Calculated properties

a FeCuAl(100) slab (P4/nmm, No. 129) (4.4 Å film) was studied in r2SCAN+SOC, where its calculated E_gap equals 0.00 eV. Within hybrid DFT (HSE06), the (100) surface of PdAgF4 (C2/m) (10.7 Å film) is found to have a calculated E_gap of 0.00 eV.